Calculated properties

DFT (PBEsol) run on cubic HfMg4N4 (P-43m), N_i[0] defect, supercell of 36 atoms finished: net spin moment of the cell = 1 μB, largest spin moment on one atom = 0.300 μB
HSEsol run on monoclinic Al2AsP (Pm), S_P defect (site 1 of 3), 16.7% S substitution (remark: doubtful) finished: net spin moment of the cell = 0.000 μB, largest spin moment on one atom = 0.000 μB
DFT (PBE) run on monoclinic Al5GaN6 (Cm), H_i[0] defect, supercell of 36 atoms finished: net spin moment of the cell = 0.926 μB, largest spin moment on one atom = 0.080 μB
r²SCAN+rVV10 run on orthorhombic O16Si3Sn9 (C222), H_i[0] defect, supercell of 28 atoms (remark: doubtful) finished: net spin moment of the cell = 0.500 μB, largest spin moment on one atom = 0.131 μB
DFT (PBE) run on rhombohedral AlInO6Sc2 (R3), Ti_Al defect, on 1 of 4 sublattice sites finished: net spin moment of the cell = 0.926 μB, largest spin moment on one atom = 0.755 μB
DFT-LDA run on WMoS2Te2 (P3m1), P substituting for S (next to 3 W), 25% P (remark: doubtful) finished: net spin moment of the cell = 0.427 μB, largest spin moment on one atom = 0.169 μB
DFT-LDA run on inverse spinel magnesium orthostannate (Imma), In_Sn defect, on 1 of 4 sublattice sites finished: net spin moment of the cell = 1 μB, largest spin moment on one atom = 0.186 μB
DFT (PBE) run on rhombohedral AlGa2InO6 (R3), V_Ga[0] defect (site 1 of 2), supercell of 40 atoms finished: net spin moment of the cell = 3 μB, largest spin moment on one atom = 0.470 μB
SCAN run on In3P2As (Pmm2), neutral As interstitial, 24-atom cell finished: net spin moment of the cell = 0.996 μB, largest spin moment on one atom = 0.239 μB
DFT-LDA run on orthorhombic Al4Nb3O16Ta (Immm), Ge_Al defect (site 1 of 2), on 1 of 4 sublattice sites (remark: doubtful: the moment doesn't fit the electron count, so bands are partly filled on this k-mesh) finished: net spin moment of the cell = 0.578 μB, largest spin moment on one atom = 0.194 μB
LDA+U run on cubic SrTiO3 (Pm-3m), Cr substituting for Ti, 1 in 8 finished: net spin moment of the cell = 2 μB, largest spin moment on one atom = 2.322 μB
r²SCAN+D3(BJ) run on trigonal HfSe4Sn (P-3m1), Cl_Se defect (next to 3 Hf), on 1 of 16 sublattice sites (remark: doubtful) finished: net spin moment of the cell = 0.334 μB, largest spin moment on one atom = 0.062 μB
optB88-vdW run on InGaSeTe (P-6m2), Sn substituting for Ga, under -0.5% of biaxial strain in the (0001) plane (on the ordered crystal's own axes), 1 in 8 (remark: doubtful: the moment doesn't fit the electron count, so bands are partly filled on this k-mesh) finished: net spin moment of the cell = 0.662 μB, largest spin moment on one atom = 0.111 μB
DFT-LDA run on GeAsSe, In substituting for Ge (site 2 of 2) in a sheet, 1 in 8 (remark: doubtful) finished: net spin moment of the cell = 0.944 μB
PBEsol+D3(BJ) run on orthorhombic Al2InP3 (Pmm2), V_P[0] defect (site 4 of 4), supercell of 24 atoms (remark: doubtful) finished: net spin moment of the cell = 0.057 μB, largest spin moment on one atom = 0.011 μB
PBE+U run on orthorhombic zinc metatitanate (Pna21), Al_Ti defect, on 1 of 8 sublattice sites finished: net spin moment of the cell = 0.921 μB, largest spin moment on one atom = 0.156 μB